compound, system, theory, remark, result
"freestanding ZrO2 membrane with (100) faces and 6 cation layers, derived from the antipolar orthorhombic Pbca polymorph", "Miller indices refer to a 10.1 × 5.3 × 5.1 Å cell, 2×1 supercell, clean surfaces", r2SCAN+rVV10, not checked against measurements, average nearest-neighbour bond length in cation plane 1 counted inwards from the surface (mean of upper and lower faces) 2.078 angstrom; average nearest-neighbour bond length in cation plane 2 counted inwards from the surface (mean of upper and lower faces) 2.141 angstrom; average nearest-neighbour bond length in cation plane 3 counted inwards from the surface (mean of upper and lower faces) 2.150 angstrom
"slab model of the orthorhombic Pca21 HfO2 (011) surface (free-standing, 8 cation layers)", "polar axis [001], H2O-covered surfaces (5 H2O/37 Å² each)", r2SCAN+rVV10, not checked against measurements, mean cation–anion bond length in cation layer 1 (numbered from the positively polarized face) 2.118 angstrom; mean cation–anion bond length in cation layer 2 (numbered from the positively polarized face) 2.129 angstrom; mean cation–anion bond length in cation layer 3 (numbered from the positively polarized face) 2.119 angstrom; mean cation–anion bond length in cation layer 4 (numbered from the positively polarized face) 2.119 angstrom; mean cation–anion bond length in cation layer 5 (numbered from the positively polarized face) 2.116 angstrom; mean cation–anion bond length in cation layer 6 (numbered from the positively polarized face) 2.121 angstrom
"slab model of the orthorhombic Pca21 Hf0.5Zr0.5O2 (111) surface (free-standing, 5 cation layers)", "c is the polar axis, cation planes alternate between Hf and Zr, per 1×2 cell of 91 Å²: 3 × F⁻ addition on the positive surface, 3 × O-to-F exchange on the negative surface", r2SCAN+rVV10, not checked against measurements, mean cation–anion bond length in cation layer 1 (numbered from the positively polarized face) 2.117 angstrom; mean cation–anion bond length in cation layer 2 (numbered from the positively polarized face) 2.159 angstrom; mean cation–anion bond length in cation layer 3 (numbered from the positively polarized face) 2.141 angstrom; mean cation–anion bond length in cation layer 4 (numbered from the positively polarized face) 2.138 angstrom; mean cation–anion bond length in cation layer 5 (numbered from the positively polarized face) 2.113 angstrom
"unsupported w-AlN(10-10) film (P6_3mc, 6 cation layers)", "under -2% biaxial strain, clean surfaces", r2SCAN+rVV10, not checked against measurements, average nearest-neighbour bond length in cation plane 1 counted inwards from the surface (mean of upper and lower faces) 1.827 angstrom; average nearest-neighbour bond length in cation plane 2 counted inwards from the surface (mean of upper and lower faces) 1.871 angstrom; average nearest-neighbour bond length in cation plane 3 counted inwards from the surface (mean of upper and lower faces) 1.871 angstrom
"free-standing (001)-oriented anatase TiO2 film (I41/amd, 6 cation layers thick)", "2×2 in-plane cell, uptake of 6 HF per face per 57 Å²", r2SCAN+rVV10, not checked against measurements, average nearest-neighbour bond length in cation plane 1 counted inwards from the surface (mean of upper and lower faces) 1.906 angstrom; average nearest-neighbour bond length in cation plane 2 counted inwards from the surface (mean of upper and lower faces) 1.946 angstrom; average nearest-neighbour bond length in cation plane 3 counted inwards from the surface (mean of upper and lower faces) 1.945 angstrom